Cd$_{4}$Ni$_{3}$ [I4/mmm, tetragonal]
functional: PET-OMat-S (machine-learned potential)
V/N: 16.1 A^3/atom